DFT results

At the LDA level, CdGaSbSe [R3m] (biaxially strained by -3% in the (0001) plane, cell otherwise fixed) shows a calculated VBM–CBM gap of 0.0 eV.
At the HSE06 level, Sn3Si11 [R3m] shows a calculated VBM–CBM gap of 0.6 eV.